| crystal | symmetry | system | method | remark | result |
|---|---|---|---|---|---|
| SrLaY2Co | P4/mmm | neutral Sr vacancy, 30-atom cell, from the pure elements | DFT-r2SCAN | - | ΔEf 1.15 eV |
| Fe2CoGe | F-43m, #216 | beryllium-on-cobalt substitution, 1 in 8 | r²SCAN+rVV10 | doubtful | total spin magnetic moment of the cell 45.15 μB |
| AgCuGeSe3 | Cc, #9 | - | HISS | - | computed E_gap 0.81 eV |
| Ge2PtSe2Te2 | C2/m, #12 | - | rVV10 | - | cell volume per atom 26.4 Å³ per atom |